{"compound": "Sr3Ca3As4Sb2", "space_group": "P-62m, No. 189", "method": "DFT (r2SCAN)", "volume per atom [Å3/atom]": 30.9}
{"compound": "Sr3NbN3", "space_group": "Cmcm, No. 63", "method": "hybrid DFT (HSE06)", "volume per atom [Å3/atom]": 20.0}
{"compound": "HfNi6Ge6", "space_group": "P6/mmm, No. 191", "system": "under biaxial strain of +0.75% in the (0001) plane", "method": "MACE-MPA-0 (machine-learned potential)", "volume per atom [Å3/atom]": 13.9}
{"compound": "La3Rh4Sn4", "space_group": "Immm, No. 71", "method": "BEEF-vdW", "volume per atom [Å3/atom]": 24.4}